Simulation summary

r²SCAN+rVV10 with HSE06 band edges predicts that P21/m ZrSe3(001) on Fd-3m Si(100), fit 3 has a valence offset (film less substrate) of 0.121 eV and a conduction offset (film less substrate) of -0.0478 eV. r²SCAN+rVV10 gives Zn2V2O7 (111) [C2/m] on top of MgCN2 (11-20) [R-3m], coincidence cell 2 a work of separation of 0.956 J/m², a shortest distance across of 2.00 Å and an interface dipole of 1.10 eV. r²SCAN+rVV10 with HSE06 band edges predicts that Fm-3m Cu(110) on P63/mmc Mg3BN3(10-12) (remark: this method failed a lab check: a barrier's change between two metals on one substrate) has an electron barrier of 0.846 eV and a hole barrier of 1.73 eV. r²SCAN+rVV10 gives Im-3m Na(110) on P42/n Nb3Si(110) a work of separation of 1.40 J/m², a shortest distance across of 3.16 Å and a contact potential of -1.54 eV. r²SCAN+rVV10 gives a bilayer with PbO on top of Sb2Te3 a binding energy of 12.9 meV/Å², a spacing of 3.66 Å and an interface dipole of -0.253 eV. r²SCAN+rVV10 with HSE06 band edges predicts that the ScSe (100) [Fm-3m]/SiO2 (001) [I-42d] interface (remark: this method failed a lab check: a barrier's change between two metals on one substrate) has an electron barrier of 2.78 eV and a hole barrier of 5.05 eV. r²SCAN predicts that Zr2MoIn (space group P4/mmm) has a magnetic moment of 0.0 μB/atom. r²SCAN+rVV10 with HSE06 band edges gives Pnma Ca3SiO(100) on P-4m2 Ga2AsP(100) [zincblende (110)] a valence offset (film less substrate) of 0.500 eV and a conduction offset (film less substrate) of -0.706 eV. r²SCAN+rVV10 with HSE06 band edges gives MgCl2 on Cu2WS4 (remark: this method failed a lab check: barrier for holes) a hole barrier from the lower sheet into the upper of 2.83 eV. r²SCAN+rVV10 gives TaN (10-10) [P-6m2] on top of BeS (110) [F-43m] a shortest distance across of 3.23 Å and an interface dipole of 0.173 eV. r²SCAN predicts that the HfIr/amorphous Al2O3 interface (remark: a learned potential made the glass) has a work function of the parted electrode of 3.49 eV and a unrelaxed work of separation of 3.32 J/m². r²SCAN+rVV10 with HSE06 band edges gives the NiSi2 (110) [Fm-3m]/ZnS (110) [F-43m] interface (remark: this method failed a lab check: a barrier's change between two metals on one substrate) an electron barrier of 1.20 eV and a hole barrier of 2.20 eV. r²SCAN+rVV10 predicts that Y2C3 (110) [I-43d] on top of Cu (110) [Fm-3m], coincidence cell 2 has a work of separation of 2.48 J/m², a shortest distance across of 1.97 Å and a contact potential of -1.59 eV. r²SCAN gives the (114) surface of LaGa2Al2 (space group I4/mmm) a surface energy of 0.9 J/m2. r²SCAN+rVV10 with HSE06 band edges gives the NiFe2O4 (010) [Imma] [spinel (110)]/BaTiO3 (110) [P4mm] interface, coincidence cell 2 a valence offset (film less substrate) of 0.957 eV and a conduction offset (film less substrate) of 0.186 eV. r²SCAN+rVV10 predicts that WC (10-10) [P-6m2] on top of CoAl (110) [Pm-3m] has a work of separation of 4.63 J/m², a shortest distance across of 1.85 Å and a contact potential of 0.430 eV. r²SCAN+rVV10 gives P-3m1 TiSe2(0001) on P2/c InNbO4(110) a shortest distance across of 2.95 Å and an interface dipole of -0.365 eV. r²SCAN+rVV10 gives R-3m Ba3As2O8(01-12) on R-3m RbErS2(10-14) a work of separation of 0.725 J/m², a shortest distance across of 2.26 Å and an interface dipole of -0.928 eV. r²SCAN+rVV10 predicts that Fm-3m KCl(100) on R-3c IrF3(10-11) has a work of separation of 0.879 J/m², a shortest distance across of 2.26 Å and an interface dipole of -1.64 eV. r²SCAN+rVV10 gives CaF2 (111) [Fm-3m] on top of YOF (0001) [R-3m] a work of separation of 1.23 J/m², a shortest distance across of 2.31 Å and an interface dipole of -0.530 eV. r²SCAN+rVV10 with HSE06 band edges gives a bilayer with phosphorene on top of HfS2 an electron barrier from the lower sheet into the upper of 0.948 eV. r²SCAN+rVV10 gives Cmcm Ta3N5(001) on C2/m As2Te3(100) a work of separation of 0.656 J/m², a shortest distance across of 3.05 Å and an interface dipole of -0.0227 eV. r²SCAN+rVV10 with HSE06 band edges predicts that the K2O (110) [Fm-3m]/Cu2CdGeTe4 (001) [I-42m] interface has a valence offset (film less substrate) of -0.973 eV and a conduction offset (film less substrate) of 1.72 eV. r²SCAN with HSE06 band edges predicts that the NbSi2–BAs (001) interface (remark: this method failed a lab check: a barrier's change between two contacts on one III–V crystal; this method failed a lab check: a barrier's change between two nitrides or other such compounds on Si or Ge) has an electron barrier of 1.40 eV and a hole barrier of 0.356 eV.